Calculated properties

Calculations on the reaction Ru(tmm)(CO)3 → Ru(tmm)(CO)2* + CO* (Ru(tmm)(CO)3 = tricarbonyl(trimethylenemethane)ruthenium) at a full inhibitor layer of pivalic acid (bound by tBuCOOH → C5H9O2* + ½ H2; 3.9 per nm²) on bare TiN(100) (1.78 nm² cell, gas at 10 Pa) with transition-state theory on optB88-vdW//r2SCAN+rVV10 (remark: not checked against measurements; from a constrained structure, not a true saddle; its electronic state is in doubt; the reference layer relaxed to a lower form; with estimated vibrations) yield an activation energy for reaction out of the adsorbed state from the Arrhenius equation at 250 °C of 5.83 eV and a log10[k(250 °C)/s⁻¹] for the adsorbed precursor state reacting of -44.9.
Calculations on the reaction N-H* + HfCp(NMe2)3 → N-Hf(C5H5)(NMe2)2* + HNMe2 (HfCp(NMe2)3 = (cyclopentadienyl)tris(dimethylamido)hafnium) at a full inhibitor layer of CF3COOH (bound by CF3COOH + NH2* → C2O2F3* + NH3; 3.4 per nm²) on amorphous Si3N4, surface groups: 4.3 NH2/nm² + 4.3 NH/nm² (1.16 nm² cell, gas at 10 Pa) with transition-state theory on optB88-vdW//r2SCAN+rVV10 (remark: not checked against measurements; from a constrained structure, not a true saddle; its edge-sharing tetrahedra may be unusually reactive; one patch of a glass that a learned potential made; the slab has a lower form; with estimated vibrations) yield an activation energy for reaction out of the adsorbed state from the Arrhenius equation at 250 °C of 2.58 eV, a log10[k(250 °C)/s⁻¹] for the adsorbed precursor state reacting of -13.9 and a log10 of the fraction of impinging molecules that react at 250 °C of -23.9.
With transition-state theory on r2SCAN+rVV10, we obtain for the reaction O-H* + Hf(NO3)4 → O-Hf(NO3)3* + HNO3 on methyl-terminated amorphous SiO2 with residual OH (2.8 Si-CH3 and 1.4 OH per nm²), a model of SiOCH (1.45 nm² cell, gas at 10 Pa) (remark: this method missed its lab check on sticking probabilities; one patch of a glass that a learned potential made; the saddle covers only an earlier part of the step; the slab may have a lower form) an activation energy for reaction out of the adsorbed state from the Arrhenius equation at 250 °C of 0.43 eV, a log10 of the prefactor of the reaction from the adsorbed state in s⁻¹ at 250 °C of 12.6, a log10[k(250 °C)/s⁻¹] for the adsorbed precursor state reacting of 8.5 and a log10 of the fraction of impinging molecules that react at 250 °C of -1.5.
Calculations on the reaction HfCp(NMe2)3 → C11H22HfN3* + H* (by C-H scission; HfCp(NMe2)3 = (cyclopentadienyl)tris(dimethylamido)hafnium) at a full inhibitor layer of acetic acid (bound by AcOH → C2H3O2* + ½ H2; 7.4 per nm²), less one molecule per cell, on bare W(110) (1.48 nm² cell, gas at 10 Pa) with transition-state theory on optB88-vdW//r2SCAN+rVV10 (remark: not checked against measurements; with estimated vibrations) yield an activation energy for reaction out of the adsorbed state from the Arrhenius equation at 250 °C of 2.30 eV, a log10[k(250 °C)/s⁻¹] for the adsorbed precursor state reacting of -13.9 and a log10 of the fraction of impinging molecules that react at 250 °C of -27.7.
With transition-state theory on rev-vdW-DF2//r2SCAN+rVV10, we obtain for the reaction MoO2Cl2 → MoO2Cl2* (between the inhibitors) at a full inhibitor layer of bis(dimethylamino)dimethylsilane (bound by SiMe2(NMe2)2 → SiC6H17N2* + ½ H2; 1.9 per nm²) on bare Ru(0001) (1.57 nm² cell, gas at 10 Pa) (remark: not checked against measurements; from a constrained structure, not a true saddle; the adsorbed precursor is ionized, so this holds only at about one per cell; the inhibitors move aside, over an unknown barrier; the top may be a constrained point on the way into the layer; with estimated vibrations) an activation energy for reaction out of the adsorbed state from the Arrhenius equation at 400 °C of 0.24 eV and a log10[k(400 °C)/s⁻¹] for the adsorbed precursor state reacting of 10.4.
With transition-state theory on HSE06-D3(BJ)//r2SCAN+rVV10, we obtain for the reaction O-H* + GaMe3 → O-GaMe2* + CH4 (GaMe3 = trimethylgallium) at a full inhibitor layer of aniline (bound by aniline + OH* → C6H6N* + H2O; 4.5 per nm²), less one molecule per cell, on a-Al2O3 with an OH site density of 7.2 sites/nm² (1.11 nm² cell, gas at 10 Pa) (remark: not checked against measurements; a higher saddle may lie on the way; one patch of a glass that a learned potential made; the slab has a lower form; with estimated vibrations) an activation energy for reaction out of the adsorbed state from the Arrhenius equation at 250 °C of 1.23 eV, a log10[k(250 °C)/s⁻¹] for the adsorbed precursor state reacting of -3.2, a log10 kr (reverse reaction, kr in s⁻¹) at 250 °C of -4.8 and a log10 of the fraction of impinging molecules that react at 250 °C of -11.7.
Calculations on the reaction Hf(NMe2)4 → C8H23HfN4* + H* (by C-H scission; Hf(NMe2)4 = tetrakis(dimethylamido)hafnium) at a full inhibitor layer of 1,3-dimethylimidazol-2-ylidene (bound by IMe → C5H7N2* + ½ H2; 3.4 per nm²) on bare Cu(111) surface (1.48 nm² cell, gas at 10 Pa) with transition-state theory on r2SCAN+rVV10 (remark: not checked against measurements; its electronic state is in doubt; the inhibitors move aside, over an unknown barrier; with estimated vibrations) yield an activation energy for reaction out of the adsorbed state from the Arrhenius equation at 250 °C of 1.80 eV, a log10 of the prefactor of the reaction from the adsorbed state in s⁻¹ at 250 °C of 9.9, a log10[k(250 °C)/s⁻¹] for the adsorbed precursor state reacting of -7.4 and a log10 of the fraction of impinging molecules that react at 250 °C of -20.2.
Calculations on the reaction Hf(NMe2)4 → HfC8H24N4(H)* (in which the surface's O-H bond parts, with what it took from the surface in brackets; Hf(NMe2)4 = tetrakis(dimethylamido)hafnium) at a full inhibitor layer of trichloro(propyl)silane (bound by Si(nPr)Cl3 + H* → SiC3H7Cl2* + HCl; 2.5 per nm²) on a-HfO2 with an OH site density of 6.7 sites/nm² (1.19 nm² cell, gas at 10 Pa) with transition-state theory on r2SCAN+rVV10 (remark: not checked against measurements; one patch of a glass that a learned potential made; with estimated vibrations) yield an activation energy for reaction out of the adsorbed state from the Arrhenius equation at 250 °C of 0.50 eV, a log10 of the prefactor of the reaction from the adsorbed state in s⁻¹ at 250 °C of 9.5, a log10[k(250 °C)/s⁻¹] for the adsorbed precursor state reacting of 4.7 and a log10(r_fwd / s⁻¹) per site at 250 °C, reverse reaction neglected of -3.9.